First-principles data

Compound & Space group & Functional & Remark & Highest optical phonon frequency at Γ [cm⁻¹] \\
\hline
CuPtLa₂N & P4/mmm, #123 & DFT (r2SCAN) & without LO-TO splitting & 664 \\